1. Co2Ni2Al3 in R-3m: PW91 (remark: doubtful: it includes the strain energy of another functional's geometry) enthalpy of formation -0.09 eV/atom
2. PdPt2Te3 in Cmc21, -1% biaxial strain in the (001) plane: PET-OMat-S (machine-learned potential) volume 22.1 A^3/atom
3. monoclinic TaNbW2O8 in Pm, monoclinic, +2% [001] uniaxial strain: DFT (r2SCAN) volume 11.4 A^3/atom
4. MnCoPdNi in Pmm2: DFT (r2SCAN) total magnetic moment per atom 1.70 μ_B/atom
5. Ruddlesden-Popper Ba2PbO4: GW (G0W0@PBE) calculated Eg (direct) 2.175 eV
6. trigonal Cd2AsCl in P3m1, trigonal: DFT (PBE) enthalpy of formation -0.41 eV/atom
7. rhombohedral MgZn5O6 in R3, rhombohedral, 2 GPa: HSE06@PBE calculated Eg (direct) 2.918 eV
8. hexagonal CePdAs in P6_3/mmc, hexagonal: HSE03 calculated band gap 0.00 eV